{"compound": "Zn–Te bond oxidation in Zn(OH)(H2O)2-TeH (ZnTe cluster model) by aqueous Br2", "system": "stepwise oxidation mechanism, 3 additional explicit waters, etchant concentration 1 mol/L", "method": "ωB97M-V/SMD//B3LYP-D4", "remark": "this method missed its lab check; a structure keeps a stray imaginary mode; includes the metal's uptake of water; the metal may hold too few waters", "relative electronic energy of the product complex (separated reactants set to zero) [kJ mol⁻¹]": -275.4}